Computed values

| compound | symmetry | case | functional | remark | photodiode bandwidth [GHz] | saturation current density [A/cm²] |
|---|---|---|---|---|---|---|
| NaBO2 | R-3c | wavelength: 248, thickness: 2000, diameter: 50, bias: 3, gap: HSE06, bands: semilocal, hole mobility: 0.5 | a photodiode's simulation (drift-diffusion from r2SCAN and HSE06, with an input set by hand) | with an input set by hand; for evenly absorbed light, since the calculation absorbs none | 0.07 | 11.4 |